[r²SCAN] Na2AgTlF6 in R3, #146, Tl_Na^{0} center (site 2 of 2), 30-atom simulation cell: mean outward NN displacement Δr around the defect = 0.315 Å, largest displacement magnitude among host-lattice atoms = 0.555 Å
[LDA] cadmium carbodiimide in R-3m, #166, Ru_Cd center, 1-in-8 replacement (remark: doubtful): calculated widest DOS gap near the Fermi level E_F = 1.088 eV
[PBEsol+DMFT] melilite Sr2CoGe2O7, Ga_Co center, 1-in-4 replacement: largest local d moment surviving at long times in the paramagnet = 2.874 μB, max. d-shell μ_inst = 2.898 μB
[HSE06] Na2NiFeF7 weberite, v_Fe^{0} center, 44-atom simulation cell (remark: not the ground state; doubtful: the run may have ended in a false, metastable or unconverged electronic or spin state): calculated widest DOS gap near the Fermi level E_F = 1.157 eV, calculated energy separation between the highest filled and lowest empty states = 0.000 eV
[HSE06] 4H-carborundum in P63mc, #186, Ag_Si center (site 1 of 2), 1-in-16 replacement: calculated energy separation between the highest filled and lowest empty states = 0.000 eV
[HSE12s] NaLi4NBr2 (11-20) in R-3m, #166, 9.5 Å slab: IP = 3.96 eV
[r²SCAN+rVV10] CaZr4Zn5 (101) in P4/mmm, #123, 9.9 Å slab: density of states N(E) averaged over approximately E_F ± 0.2 eV = 0.839 states/eV per atom
[TM] KLuO2 in R-3m, #166, v_O^{0} center, 28-atom simulation cell: calculated widest DOS gap near the Fermi level E_F = 2.240 eV, calculated energy separation between the highest filled and lowest empty states = 0.926 eV
[vdW-DF-cx] LuCo2Ge2 (100) in I4/mmm, #139, 3.9 Å slab: electron work function = 4.28 eV
[PBEsol] Y2Pd2In, (100) film, approximately 8 Å thick: electron work function = 3.21 eV
[HSE06] Tl2TiO3 (100) in Pnma, #62, 12.6 Å slab (remark: doubtful: the cells may differ in a second way, such as a distortion that only some of them made, so their differences needn't come from the stated change): calculated smallest direct gap = 3.344 eV
[r²SCAN] MnRh5In4 (101) in P4/mmm, #123, 9.3 Å slab: electron work function = 3.83 eV